With MACE-MPA-0 (machine-learned potential), we obtain for cubic ordered Mg$_{0.75}$Cd$_{1.25}$C (No. 215) (remark: doubtful: the cell and its end members may not have kept one structure) a formation energy referenced to the Fm$\bar{3}$m phases of Mg$_{2}$C and Cd$_{2}$C of -11.51 meV/atom.